Simulation summary

At the r²SCAN level, YIrH<sub>6</sub> [R-3m] shows a formation energy of -0.53 eV per atom.
At the r²SCAN level, the (010) face of BaGe (barium monogermanide) [Cmcm] shows a work function of 1.63 eV.
At the evGW0 from r2SCAN level, Y<sub>3</sub>Cu<sub>3</sub>Sb<sub>4</sub> [I-43d] shows a least direct gap by evGW0 of 0.80 eV.
At the HSE level, rhombohedral bismuth ferrite [R3c] shows a calculated band gap of 3.45 eV.
According to HSE, La<sub>6</sub>Sc<sub>4</sub>Ga<sub>3</sub>Al<sub>2</sub>BO<sub>24</sub> [I-4] has a formation energy of -3.23 eV per atom.
According to r²SCAN, Ba2SrAl2As2P2 [C2/c] has a net magnetic moment of 0.00 μB per atom.
According to HSEsol, Cs20BiAs3S16F8 [P1] has a net magnetic moment of 0.00 μB per atom.
According to the study of adsorption in HSE06+D4 (starting from r2SCAN's structures), the (01-12) face of ilmenite magnesium metastannate has an adsorption energy of H by HSE06+D4 of -0.78 eV.
According to HSE, Zn<sub>3</sub>BeO<sub>4</sub> [I-42m] has a calculated band gap of 3.38 eV.
According to r²SCAN, ZnAl<sub>3</sub>GeN<sub>5</sub> [P1] has a net magnetic moment of 0.00 μB per atom.
According to r²SCAN, KCrO3F [P1] has a shear modulus of 12 GPa and a Young's modulus of 30 GPa.
At the r2SCAN+rVV10 level, B2SO6 [Ibam] shows a shear modulus of 56 GPa and a Young's modulus of 138 GPa.
At the r²SCAN level, the (110) face of SrCoGe<sub>2</sub> [Cmcm] shows a work function of 2.65 eV.
According to r²SCAN, VMoN3 [Cmcm] has a volume of 9.8 Å³ per atom.
According to r2SCANh, In13Ga14Sn2P27 [P1] (no spin) has a calculated band gap of 0.73 eV.
According to r²SCAN, a neutral Fe vacancy (V<sub>Fe</sub>) in MnFe<sub>6</sub>Al [Cmmm] (μ_Fe at the Fe-rich limit) has a formation energy of 1.84 eV.
At the HSE level, Cu<sub>3</sub>Al<sub>3</sub>Si<sub>5</sub>P<sub>8</sub>Se<sub>4</sub> [I-4] shows a formation energy of -0.47 eV per atom.
According to r²SCAN, the (110) surface of Nb2O3 [P4/mmm] has a work function of 3.93 eV.
According to r2SCAN+U (on a learned potential's structures, which DFT didn't relax again where its forces were small, with any size correction from that potential's own relaxations), Bi<sub>3</sub>Fe<sub>5</sub>O<sub>12</sub> garnet (ion: O, by: vacancy, directions: 3) (remark: here with no correction for the supercell's size) has a migration barrier for O by vacancies in all three directions of 0.60 eV.
At the HSE06+D3 level, YTi<sub>6</sub>S<sub>13</sub>Cl [R3] shows a calculated band gap of 1.23 eV.
At the r²SCAN level, Hf<sub>3</sub>SnO<sub>8</sub> [Cmmm] shows a formation energy of -3.30 eV per atom.
At the r2SCAN+rVV10, against HSE06's band edges level, the H interstitial (H<sub>i</sub>) in In<sub>2</sub>Ga<sub>8</sub>As<sub>9</sub>P [P1] shows a defect's donor level, below the conduction-band bottom of 0.64 eV, a defect's acceptor level, above the valence-band top of 0.69 eV, a defect's deepest level, from the nearer band edge of 0.64 eV and a formation energy of interstitial H⁺ at the valence-band top of 1.42 eV.
According to r²SCAN, the (10-11) face of Zr<sub>2</sub>CN [P6<sub>3</sub>/mmc] has a surface energy of 2.14 J/m².
At the r²SCAN level, Cr<sub>2</sub>NbO<sub>3</sub> [P4/mmm] shows a formation energy of -1.88 eV per atom.
At the r²SCAN level, Ti2TaAu2N2 [R-3m] shows a formation energy of -1.01 eV per atom.
According to r2SCAN+rVV10, the (011) surface of NaY2Rh2O7 [Cmc21] (remark: may be polar) has a surface energy of 1.54 J/m².
According to HSE, Na5TaWS8 [P-4] has a calculated least direct gap of 2.52 eV.
At the HSE level, K6Si2H5S4F [P1] shows a calculated least direct gap of 4.63 eV, a density of 1.76 g/cm³ and an energy above competing phases of 26 meV/atom.
At the r²SCAN level, Tc<sub>3</sub>C<sub>2</sub> [P-6m2] shows a volume of 10.7 Å³ per atom.
According to r2SCAN+rVV10, CdZn<sub>3</sub>Se<sub>4</sub> [P-43m] has a density of 5.44 g/cm³, an energy above competing phases of 14 meV/atom and a cohesive energy of 2.94 eV/atom.
At the r²SCAN level, Se<sub>8</sub>S [P3<sub>1</sub>21] shows a net magnetic moment of 0.00 μB per atom.
At the r2SCAN+DMFT at 600 K, paramagnetic level, Sr<sub>2</sub>NiNbO<sub>6</sub> [I4/m] (double counting: following, kelvin: 600) shows a paramagnet's gap by DMFT of 0.0 eV, a paramagnet's largest lasting local moment along one axis by DMFT of 0.91 μB and a largest instantaneous local moment along one axis by DMFT of 1.32 μB.